Calculated properties

With r2SCAN+rVV10, we obtain for the reaction BuSH → SBu* + H* (by S-H scission, opening one of the surface's Si-O bonds; BuSH = butanethiol) on α-cristobalite SiO₂(101) surface with 4.9 Cl atoms per nm² (in-plane cell area 1.63 nm²) a H-O distance of the bond formed in the reaction, in the product geometry of 0.96 Å and a S-Si distance of the bond formed in the reaction, in the product geometry of 2.11 Å.